Computed values

## triclinic Ba<sub>3</sub>Ag<sub>8</sub>Ga<sub>3</sub> in #2, La replacing Ba (La<sub>Ba</sub>) (17-fold site), substituted fraction x = 1/6
r²SCAN+SOC results
remark: doubtful: it includes the strain energy of another functional's geometry
substitution energy: -0.64 eV

## trigonal HfTi<sub>2</sub>SnS<sub>8</sub> in #156, P replacing S (P<sub>S</sub>) (site 6 of 8), substituted fraction x = 1/24
r²SCAN+D3(BJ) results
remark: doubtful
substitution energy: 2.42 eV

## tetragonal Ca<sub>2</sub>CoC in #122, Ba replacing Ca (Ba<sub>Ca</sub>), substituted fraction x = 1/12
r²SCAN+SOC results
remark: doubtful: it includes the strain energy of another functional's geometry
substitution energy: 0.54 eV

## kagome potassium vanadium antimonide, Bi replacing Sb (Bi<sub>Sb</sub>) (6-fold site), substituted fraction x = 1/15
vdW-DF-C09 results
remark: doubtful: it includes the strain energy of another functional's geometry
substitution energy: 0.67 eV

## anti-ThCr2Si2-type La<sub>2</sub>BiO<sub>2</sub>, Sc replacing Bi (Sc<sub>Bi</sub>), substituted fraction x = 1/5
DFT-PBEsol results
substitution energy: 2.49 eV

## Ru5Ni in R32, Co substituting for Ni, 1 in 4
DFT (LDA) results
remark: doubtful: it includes the strain energy of another functional's geometry
substitution energy: -0.14 eV

## tetragonal ordered Si<sub>0.5</sub>Ge<sub>0.1</sub>Sn<sub>0.4</sub> in #119, B replacing Si (B<sub>Si</sub>) (site 3 of 3), substituted fraction x = 1/15
DFT (r2SCAN) results
substitution energy: 1.25 eV

## W2MoAl in Ama2, Nb substituting for Mo, 1 in 8
DFT (LDA) results
remark: doubtful: it includes the strain energy of another functional's geometry
substitution energy: -0.07 eV